DFT results

Calculations on PdNi (001) [No. 59] (21.6 Å thick) with PBE yield a vacuum work function of 4.63 eV.
Calculations on Sc₆AlInN₈ [No. 3] with r2SCAN (remark: doubtful) yield a m_e* of 0.37 m_0.